Calculations on orthorhombic SrPd12 (space group No. 71) with r2SCAN yield a length of lattice vector a of 5.231 angstrom, a lattice constant b of 9.098 angstrom and a c of 9.099 angstrom.
Calculations on substitutional N on the O site (4-fold site) in perovskite GdNiO3 (space group No. 62) (on 1 of 24 sublattice sites) with PBEsol yield a length of lattice vector a of 5.465 angstrom, a lattice constant b of 7.377 angstrom, a c of 5.214 angstrom, an average nearest-neighbor distance at the 2-coordinate dopant site of 1.840 angstrom and a relative change in mean atomic volume of 0.009 %.